DFT results

Within RPBE, substitutional Ge on the Si site (Ge(Si)) in CaF2-type NiSi2 (remark: not checked against measurements) is found to have a relaxation volume ΔV_rel of 4.0 Å^3, a slope of the defect formation energy versus biaxial strain in the (001) plane (tensile positive) of -20 meV/% and a ∂E_form/∂ε for [100] uniaxial loading with free lateral relaxation, tensile strain positive of -6 meV/%.
The etch step *HfF5 + HCl(g) → *HfF5-Cl + H (on 1 F) (HCl splitting its H-Cl bond) on fluorinated m-HfO2(-111) with 18.3 F/nm² (lateral cell area of 1.31 nm²) was studied in RPBE//r2SCAN+rVV10 (remark: not checked against measurements; other bonds change too; the product isn't quite the equation's; the surface is metastable, as it has a lower form), where its energy barrier for the back reaction equals 0.40 eV.
Re_Mo in free-standing monolayer 2H-MoS2 under 4% biaxial tensile strain was studied in rev-vdW-DF2 (remark: depends on the cell's size; such values missed their lab check), where its charge-state transition level (+1/0) referenced to the VBM equals 0.45 eV, its charge-state transition level (+1/0) under the CBM equals 0.45 eV and its Fermi-level position of the +1/0 charge-state transition, with the vacuum level as zero equals -5.49 eV.
Within transition-state theory on ωB97M-V//r2SCAN+rVV10, the reaction Hacac → acac* + H* (by O-H scission; Hacac = acetylacetone (enol)) on amorphous WO3 with 4.1 OH per nm² (a model of tungsten's native oxide) (1.46 nm² cell, gas at 10 Pa) (remark: r2SCAN+rVV10 missed its lab check on sticking probabilities; from a constrained structure, not a true saddle; one patch of a glass that a learned potential made; the product can fall back, so it assumes a further step that takes 1 s; with estimated vibrations) is found to have a log10(r_net / s⁻¹) per site at 150 °C, competing reactions neglected of -1.0, a log10(r_net / s⁻¹) per site at 250 °C, competing reactions neglected of -3.5, a log10(r_net / s⁻¹) per site at 350 °C, competing reactions neglected of -5.3 and a log10(r_net / s⁻¹) per site at 450 °C, competing reactions neglected of -6.6.
The reaction Sn* + 4 F* + Hacac(g) → Sn vacancy + SnF3(acac)(g) + HF(g) at a top Sn atom (originally bonded to 6 F) on (001) facet of SnF4 (lateral cell area of 1.65 nm²) was studied in ωB97M-V//r2SCAN+rVV10 (remark: r2SCAN+rVV10 missed its lab check on which materials etch), where its total reaction energy per atom removed equals 3.78 eV.
gaseous GeCl(OiPr) (name: chloro(isopropoxo)germanium) was studied in ωB97M-V//ωB97X-D3(BJ) (remark: not checked against measurements), where its adiabatic electron affinity equals 0.79 eV.
Within DD-PBE0 on HSE06 geometries, substitutional As on the N site (As(N)) in beta-Si3N4 (charge +1, spin 1/2, on the N site with 3 Si at a mean 1.73 Å, about C3h symmetry, nucleus: Si with 4 N at 1.72 to 1.74 Å, 4.39 Å from the atom with the most spin, mean of 6 alike) (remark: this charge is never the stable one; the isotropic part lacks core polarization) is found to have an isotropic hyperfine interaction with the ²⁹Si nucleus of -1.14 MHz and an A_dip(²⁹Si) (A∥ = A_iso + 2A_dip) of -0.28 MHz.
A Ga atom (neighbours O at 1.83, 1.84 and 1.85 Å; H at 1.63 Å; nearest metal Ga at 2.75 Å; 1.63 Å from the defect) at an O vacancy holding one H (charge +1; as H on metal; the missing O was bonded to 3 Ga; nearest metals Ga at 1.8 Å, Ga at 1.8 Å, Ga at 2.2 Å, Ga at 3.5 Å and Ga at 3.9 Å) in a-InGaO (In:Ga = 1:5) was studied in LAK ΔSCF on r2SCAN geometries (remark: not checked against measurements; a learned potential made the glass; without the cell's charged background, about 0.2 eV higher per unit of positive charge), where its Ga 2p core-level binding energy shift relative to the Ga average in the defect-free film equals 0.29 eV.
fluorine incorporated in place of oxygen in an amorphous In-Ga-O network (In-to-Ga ratio of 3 to 1) (average of 3 sites where the defect anion has 1 In and 1 Ga neighbors, Fermi level at the CBM, relative to ½F2 and ½O2) was studied in HSE06 hybrid DFT (remark: a learned potential made the glass; not checked against measurements; some sites trap no further electrons), where its formation energy in charge state +1 equals -1.18 eV.
A Ga atom (bonded to 5 O; 2.65 Å from the defect) at interstitial H (charge +1; as a hydroxyl; nearest metals Zn at 2.3 Å, In at 2.6 Å, Ga at 2.7 Å, In at 2.7 Å and In at 2.9 Å) in amorphous phase of In-Ga-Zn-O with 4:1:1 cation stoichiometry was studied in r2SCAN meta-GGA (remark: not checked against measurements; a learned potential made the glass; includes a lasting rearrangement of the glass; without the cell's charged background, about 0.2 eV higher per unit of positive charge; with the core hole its sign may differ), where its Ga 1s XPS binding energy shift (initial-state approximation) referenced to the mean of all Ga sites in the defect-free film equals 0.48 eV and its initial-state contribution to the Ga 1s binding energy shift, referenced to the same atom with no defect present equals 0.36 eV.
An O vacancy (charge +1; the missing O was bonded to 2 Ga and 2 Zn; nearest metals Ga at 1.8 Å, Zn at 2.1 Å, Ga at 2.4 Å, Zn at 2.5 Å and Ga at 3.4 Å) in a-GaZnO (Ga:Zn = 2:1) was studied in HSE06 hybrid DFT (remark: not checked against measurements; a learned potential made the glass), where its energy above the average of the two neighbouring charge states (positive values indicate a form that is never stable) equals 0.62 eV.
Within HSE06 hybrid DFT, Tl at a substitutional site (Tl(Si)) in diamond cubic Si [Fd-3m] (M_tot = 1 μ_B at q = 0, M_tot = 0 μ_B at q = -1) (remark: such values missed their lab check) is found to have an effective phonon frequency ħΩ for charge state 0 in the 0/-1 configuration coordinate diagram of 18 meV, a Franck–Condon shift dFC in charge state -1, from the geometry of charge state 0 of 0.14 eV, a SHR in charge state -1, from the geometry of charge state 0 of 6.6, an effective phonon frequency ħΩ for charge state -1 in the 0/-1 configuration coordinate diagram of 21 meV and a spectral width of the emission at T = 0 K (e⁻ capture, initial q = 0) of 0.13 eV.